First-principles data

[HSE06 (partly with r²SCAN force constants) + T-matrix and Boltzmann transport] diamond (C), Al_{C} center, charge +1, 2 unpaired electrons, no free-carrier scattering, 1e20 defects/cm³, 300 K, relaxation-time approximation (remark: the same calculation in r2SCAN missed its lab check on dopants that give free carriers; leaves out scattering by the defect's spin or reorientation; rough, as its spin state depends on the k-points): phonon frequency (below which 50% of the heat is carried) = 5.3 THz, phonon mean free path (below which 50% of the heat is carried) = 2200 nm
[r2SCAN meta-GGA] InGaZnO4 quenched into the amorphous state at 270 K ps⁻¹, Zn atom (bonded to 5 O; 2.66 Å from the defect) at interstitial H (charge +1; as a hydroxyl; nearest metals In at 2.5 Å, Zn at 2.5 Å, Zn at 2.7 Å, Zn at 2.7 Å and In at 2.7 Å) (remark: not checked against measurements; a learned potential made the glass; without the cell's charged background, about 0.2 eV higher per unit of positive charge; with the core hole its sign may differ): initial-state Zn 1s binding-energy shift (relative to its element's mean in the defect-free film) = -0.11 eV, initial-state Zn 1s binding-energy shift (relative to the same atom without the defect) = 0.26 eV
[r²SCAN+rVV10] magnesium- and zirconium-codoped wurtzite AlN, with 16.7% and 16.7% of cation sites occupied, respectively, (0001) film at -3% biaxial strain, one quasi-random Al32Mg8Zr8N48 cell: mean Born effective charge of N (perpendicular to c) = -2.70 e, mean Born effective charge of N (along c) = -2.82 e
[LAK on r²SCAN geometries] amorphous mixed oxide of indium, gallium and zinc in the atomic proportions 2:1:1, O atom (bonded to 3 In and 1 Zn; to 2 In and 1 Zn without the defect; 2.61 Å from the defect) at interstitial H (charge -1; as H on metal; nearest metals In at 1.8 Å, Zn at 1.9 Å, Zn at 1.9 Å, Zn at 2.3 Å and Ga at 3.2 Å) (remark: such values missed their lab check; a learned potential made the glass; usually not the lowest form at this charge): quadrupole coupling C_Q of ¹⁷O = -1.43 MHz
[rev-vdW-DF2] *AlH3F → *AlH3 + *F on the Al/Ir-terminated IrAl(110) facet (remark: this method missed its lab check): activation barrier from the adsorbed reactant = 1.29 eV
[HSE06 on r²SCAN geometries] amorphous mixed oxide of indium, gallium and zinc in the atomic proportions 3:1:1, O atom (bonded to 1 In and 2 Zn at 1.88 to 2.07 Å), defect-free, quenched sample 2 (remark: such values missed their lab check; a learned potential made the glass; the sign means little, as η is near 1): quadrupole coupling C_Q of ¹⁷O = -5.39 MHz
[ωB97M-V//ωB97X-D3(BJ)] the gas-phase dissociative ionization e⁻ + Ru(NMe2) → Ru + NMe2⁺ + 2 e⁻ (remark: not checked against measurements; an atom's spin-orbit lowering may be too small; a ground state's spin is unsure; the ion is taken intact, though it has a lower isomer): thermochemical threshold energy at 0 K = 11.15 eV
[harmonic transition-state theory on RPBE//rev-vdW-DF2] the reaction CH2CC* → CHCC* + H* on Co/Si-terminated CoSi(100): log10 of the forward rate constant in s⁻¹ (200 °C) = 2.9, log10 of the forward rate constant in s⁻¹ (300 °C) = 4.6, log10 of the forward rate constant in s⁻¹ (400 °C) = 5.8, log10 of the backward rate constant in s⁻¹ (300 °C, per site at unit coverages) = 7.4
[DD-r²SCAN] wurtzite ZnO (space group P63mc), K on Zn's site, net spin 1 μB at charge 0 and 0 μB at charge -1: transition level above valence band (0/-1) = 0.86 eV, transition level below conduction band (0/-1) = 2.49 eV
[PBE0-D3(BJ)//ωB97X-D3(BJ)] the gas-phase dissociative electron attachment e⁻ + BOBr → BBr⁻ + O (remark: not checked against measurements): thermochemical threshold energy at 0 K = 7.96 eV
[HSE06-D3(BJ)//r²SCAN+rVV10] non-crystalline TiO2 with 4.1 surface OH groups per square nanometer, reaction O-H* + HfCpCl3 → O-Hf(C5H5)Cl2* + HCl (HfCpCl3 = trichloro(cyclopentadienyl)hafnium), 1.46 nm² cell (remark: r2SCAN+rVV10 missed its lab check on barriers; one patch of a glass that a learned potential made): activation barrier (from the adsorbed state) = 0.68 eV, transition-state energy (relative to the separated reactants) = -1.34 eV
[transition-state theory on r²SCAN+rVV10] amorphous Al2O3 with 7.2 OH per nm², isopropoxodimethylaluminium adsorbed, 1.11 nm² cell (remark: not checked against measurements; includes a surface proton's move; one patch of a glass that a learned potential made; the slab has a lower form): Arrhenius activation energy of molecular desorption (250 °C) = 2.52 eV, log10 of the prefactor of molecular desorption in s⁻¹ (250 °C) = 21.2, log10 of the rate constant of molecular desorption in s⁻¹ (150 °C) = -8.7, log10 of the rate constant of molecular desorption in s⁻¹ (250 °C) = -3.0, log10 of the rate constant of molecular desorption in s⁻¹ (350 °C) = 0.9, log10 of the rate constant of molecular desorption in s⁻¹ (450 °C) = 3.7
[LAK on r²SCAN geometries] Si (Fd-3m) with As on 0.463% of the Si sites (2.3×10²⁰ cm⁻³), periodic array of neutral dopants, at the undoped r2SCAN lattice, no spin-orbit coupling (remark: not checked against measurements): shift of the valence band edge on doping (aligned at the host's cores) = -0.015 eV, spectral weight kept by the valence band edge = 99 %, share of the valence band edge on As = 0.4 %, shift of the conduction band edge on doping (aligned at the host's cores) = -0.028 eV, spectral weight kept by the conduction band edge = 97 %, share of the conduction band edge on As = 1.7 %
[r2SCAN meta-GGA] Σ59 (7-13)[11-2] symmetric tilt grain boundary in rock-salt HfN (remark: not checked against measurements): work of separation to the crystal's plain, relaxed faces = 2.49 J/m², work of cleaving the perfect crystal on the boundary's planes = 4.47 J/m²
[PBE0-D3(BJ)] the gas-phase reaction PCl2(NHMe) → PCl2 + NHMe: P-N distance to the leaving ligand in the reactant = 1.654 Å, total Wiberg-Mayer bond order to the leaving ligand = 1.05, relaxed force constant of the bond that breaks = 433 N/m, Bader charge on the leaving ligand in the reactant = -0.65 e, electronic dissociation energy to unrelaxed fragments = 339 kJ/mol
[r²SCAN+rVV10 on rescaled rev-vdW-DF2 geometries] subsurface interstitial O under the Al/Ni-terminated NiAl(110) surface, 1.4 O atoms/nm², most stable site up to 2.15 Å deep (remark: the same calculation in rev-vdW-DF2 missed its lab check on pure metals): absorption energy (O taken from gaseous H2O minus H2, negative if exothermic) = 1.54 eV, energy relative to O on the surface = 2.40 eV
[r²SCAN-D4//ωB97X-D3(BJ)] TaH2F⁺ + F + 2e⁻ channel in electron ionization of gaseous TaH2F2 (remark: not checked against measurements): thermochemical threshold energy at 0 K = 14.60 eV
[detailed balance with unit sticking on r²SCAN+rVV10//rev-vdW-DF2] AlH(N(CH3)2)2* on Al/Rh-terminated RhAl(110) (remark: the same calculation in rev-vdW-DF2 missed its lab check on binding energies): log10 of the desorption rate constant in s⁻¹ (200 °C) = -19.1, log10 of the desorption rate constant in s⁻¹ (300 °C) = -12.4, log10 of the desorption rate constant in s⁻¹ (400 °C) = -7.7
[TASK] Hf2Ni2Sn (space group P4/mbm) (remark: not checked against measurements; the lattice has imaginary phonons at 295 K in one or more functionals): product ρλ of resistivity and mean free path (constant mean free path, along a) = 41.8 ×10⁻¹⁶ Ω m², product ρλ of resistivity and mean free path (constant mean free path, along c) = 7.89 ×10⁻¹⁶ Ω m², product ρλ of resistivity and mean free path (constant mean free path, averaged over directions) = 17.2 ×10⁻¹⁶ Ω m²
[HSE06-D3(BJ)//r²SCAN+rVV10 with a CCSD(T) cluster correction] amorphous SiO2 with 4.1 × 10¹⁴ Si-CH3 groups/cm², etch step (*O)2Si(CH3)2 + HF(g) + H2O(g) → (*O)SiF(CH3)2 + *OH + H2O(g) (HF breaking the Si-O back bond, with H2O as the proton's relay), at the Si that starts bonded to O at 1.64, O at 1.65, C at 1.84 and C at 1.85 Å, whose 1.65 Å bond breaks, 1.45 nm² cell (remark: not checked against measurements; a better way to the gas may need less; may include the release of crowding strain; one patch of a glass that a learned potential made; one site of one small amorphous model): desorption energy of the gaseous product = 0.16 eV
[B2GP-PLYP-D3(BJ)//ωB97X-D3(BJ)] ZrCl(OH)2 + Cl⁺ + 2e⁻ channel in the electron ionization of gas-phase ZrCl2(OH)2 (remark: not checked against measurements): thermochemical threshold energy at 0 K = 17.96 eV
[DD-r²SCAN] diamond cubic Si (space group Fd-3m), interstitial Nb, in its lowest form at each charge (remark: the spin is unsure): relaxation volume (charge +1, Fermi level at the valence band top) = 10.0 Å³, relaxation volume (charge +1, Fermi level at the conduction band bottom) = 7.3 Å³, slope of the formation energy with tensile biaxial strain in the (001) plane (charge +1, Fermi level at the valence band top) = -78 meV/%, slope of the formation energy with tensile strain under uniaxial stress along [110] (charge +1, Fermi level at the valence band top) = -37 meV/%
[ωB97M-V/SMD//B3LYP-D4] the aqueous cleavage of the Si-O bond of Si(OH)3-OSiH3 (a cluster model of SiO2) by water (helped by F⁻), 3 further explicit waters, etchant at 1 mol/L, associative path (remark: this method missed its lab check): Gibbs energy barrier at 25 °C (largest rise from the reactants or any minimum reached first) = 67.8 kJ/mol, log10 of the Eyring rate per bond in s⁻¹ (25 °C, 1 mol/L of etchant) = 0.9, log10 of the second-order Eyring rate constant per bond in L mol⁻¹ s⁻¹ (25 °C, dilute limit) = 0.9
[harmonic transition-state theory on optB88-vdW//rev-vdW-DF2] the reaction NbH(Cp)* → NbH* + (Cp)* on Si-terminated NbSi2(10-12) (remark: the same calculation in rev-vdW-DF2 missed its lab check on barriers; no saddle, and the path may rise further): log10 of the forward rate constant in s⁻¹ (200 °C) = -14.2, log10 of the forward rate constant in s⁻¹ (300 °C) = -9.6, log10 of the forward rate constant in s⁻¹ (400 °C) = -6.3
[transition-state theory on HSE06-D3(BJ)//r²SCAN+rVV10] non-crystalline HfO2 with 6.7 surface OH groups per square nanometer, MoCl5 adsorbed on a full inhibitor layer of aniline (bound by aniline + OH* → C6H6N* + H2O; 4.2 per nm²), less one molecule per cell,, 1.19 nm² cell, gas at 10 Pa (remark: not checked against measurements; one patch of a glass that a learned potential made; with estimated vibrations): log10 of the equilibrium fractional coverage by the intact molecule, ignoring reactions (400 °C) = -0.8
[PBE0-D3(BJ)//ωB97X-D3(BJ)] gas-phase dissociation Mo(NtBu)2(NMe2)2 → Mo(NtBu)2(NMe2) + NMe2 (remark: not checked against measurements): bond dissociation energy at 0 K = 3.12 eV
[PBE0-D3(BJ)] gaseous InMe2(OSiH3): dipole moment = 3.61 D, HOMO energy = -7.54 eV, calculated HOMO-LUMO gap = 6.49 eV, zero-point energy = 261.5 kJ/mol, standard entropy at 298 K = 436 J/(mol K), harmonic wavenumber of the strongest infrared band = 1006 cm-1
[B3LYP-D4/C-PCM] aqueous-phase Si-H cleavage reaction between NH3 and the Si(SiH3)3-H cluster representing silicon, 3 further explicit waters, etchant at 1 mol/L, direct path with no adduct (remark: this method missed its lab check): Gibbs energy rise at 25 °C (between the two points that set ωB97M-V's barrier) = 169.6 kJ/mol
[r²SCAN+rVV10] calcium- and zirconium-codoped wurtzite AlN, with 16.7% and 16.7% of cation sites occupied, respectively, (0001) film at -1% biaxial strain, one quasi-random Al32Ca8Zr8N48 cell: density = 3.710 g/cm³, effective polar phonon frequency (perpendicular to c) = 560 cm-1, effective polar phonon frequency (along c) = 474 cm-1
[DFT (PBEsol)] hexagonal Nb5Ge3, r2SCAN structure: mean Fermi velocity = 2.42 ×10⁵ m/s
[HISS] 4H-SiC (space group P63mc), Ca on Si's site, on the quasi-cubic site of Si, net spin 1 μB at charge +1 and 2 μB at charge 0 (remark: the spin is unsure; may be a broken-symmetry spin state; such values missed their lab check): emission width at 0 K (electron capture at charge +1) = 0.35 eV
[transition-state theory on r²SCAN+rVV10] bare TiN(100), MoCl5 adsorbed, 1.16 nm² cell (remark: not checked against measurements): Arrhenius activation energy of molecular desorption (250 °C) = 6.46 eV, log10 of the prefactor of molecular desorption in s⁻¹ (250 °C) = 19.1, log10 of the rate constant of molecular desorption in s⁻¹ (150 °C) = -57.8, log10 of the rate constant of molecular desorption in s⁻¹ (250 °C) = -43.1, log10 of the rate constant of molecular desorption in s⁻¹ (350 °C) = -33.1, log10 of the rate constant of molecular desorption in s⁻¹ (450 °C) = -25.9